Simulation summary

- cubic SrCl2(111) on top of rhombohedral ScCl3(0001): r2SCAN+rVV10 interfacial work of separation 0.135 J m-2, shortest distance across the interface 3.38 Å, interfacial dipole shift -0.0162 eV
- P4/nmm BiOCl(001) on R-3c LaAlO3(01-12): r2SCAN+rVV10 shortest distance across the interface 3.13 Å
- hexagonal Sr(10-11) on top of cubic CaO(100): r2SCAN+rVV10 (remark: this method failed a lab check: work of separation) interfacial work of separation 0.435 J m-2
- InAs1−xPx (x = 0.75)/AlxGa1−xSb (x = 0.25) interface, pseudomorphic on Al0.25Ga0.75Sb(001): HSE06 + SOC conduction band step from the first layer to the second layer 0.720 eV, valence band step from the second layer to the first layer -0.588 eV, calculated energy gap of the first layer 0.740 eV, calculated energy gap of the second layer 0.872 eV
- V2Be3Si (R-3m): DFT-r2SCAN bulk modulus B 186 GPa
- Mg3Zn2In5N5S5 (Pmc2_1, No. 26): derived from HSE06 and from an estimate of the branch point (r2SCAN) shifted CNL position E_CNL − E_C 0.33 eV
- cubic TiN(100) on top of cubic ScF3(100): r2SCAN+rVV10 shortest distance across the interface 2.08 Å, interfacial dipole shift -1.43 eV
- fluorite CaF2(110) on top of palmierite-type Sr3V2O8(01-12): r2SCAN+rVV10 interfacial work of separation 1.09 J m-2, shortest distance across the interface 2.22 Å, interfacial dipole shift -0.759 eV